Computed values

formula, symmetry, case, method, remark, anisotropic hf constant b(¹⁸¹Ta) (defined by A∥ = a + 2b) [MHz]
monoclinic ZrO2, P21/c, "tantalum–oxygen defect pair (Ta_{Zr}–O_{i}), charge 0, spin 1/2, about C1 symmetry, nucleus: Ta with 7 O at 1.94 to 2.31 Å, part of the defect, 3.73 Å from the atom with the most spin", HSE, transition-metal guests' couplings missed their lab check; this charge is never the stable one; the isotropic part lacks core polarization; in a test radical the isotropic part was over 25% off the all-electron value, -0.20